Computed values

We ran r2SCAN on tin segregated at the Cu(001)∥TiN(001) coincidence interface (one impurity atom per 0.83 nm², near-coincidence match of 13:9 surface cells, in-plane rotation 33.7°, misfit accommodated by straining TiN 1.5% and 1.5%) (remark: not checked against measurements; an idealized interface, with no sites tried inside the TiN) and found that its E_seg^FS, solute from a bulk substitutional site in Cu to the Cu fracture surface (negative = binding) is -1.66 eV.
When Ag at the coincidence interface of Cu(111) with two sheets of 2H-MoS2 (one impurity atom per 1.04 nm², near-coincidence match of 19:12 surface cells, in-plane rotation 6.6°, misfit accommodated by straining MoS2 -0.2% and -0.2%) is calculated with r2SCAN+rVV10 (remark: not checked against measurements; an idealized interface, with no sites tried inside the MoS2; includes a transfer of charge that parted faces wouldn't have), the solute free-surface segregation energy, MoS2 fracture surface vs bulk Cu substitutional site (negative if favourable) is 1.72 eV.
When Ni solute at the Σ13 (320)/[001] symmetrical tilt grain boundary of fcc Cu (one solute per 0.69 nm² of boundary area) is calculated with r2SCAN (remark: not checked against measurements), the E(solute at its most stable site on either fracture surface) − E(solute on a substitutional site in bulk Cu) is 0.01 eV.
When interfacial Ni at coincident Cu(111)/Ti(0001) (interfacial solute density of one atom per 0.66 nm², 4:3 surface cells in coincidence at 30°, titanium layer strained by -0.6% and -0.6%) is calculated with r2SCAN (remark: not checked against measurements; an idealized interface, with no sites tried inside the Ti; the conductor would break within itself first), the free-surface segregation energy E_seg (substitutional site in bulk Cu → Ti fracture surface, negative if bound) is 0.17 eV.